Computed values

- 4H-SiC (P63mc), complex of vanadium substituting for Si and a native C interstitial, 4H polytype, charge 0, spin 1/2, on the quasi-cubic site of Si, about Cs symmetry, nucleus: V with 5 C at 1.87 to 2.04 Å, part of the defect and with the most spin: PBEsol on HSE06 geometries net unpaired spin inside the atomic Voronoi polyhedron 0.505 electrons
- baddeleyite-type HfO2, complex of Al substituting for Hf and W substituting for Hf (Al_Hf–W_Hf), charge -1, spin 1, about C1 symmetry, nucleus: Hf with 7 O at 2.04 to 2.25 Å, 3.45 Å from the atom with the most spin: DFT-HSE06 net unpaired spin inside the atomic Voronoi polyhedron 0.005 electrons, d-orbital spin population in the atom's PAW sphere 0.005 electrons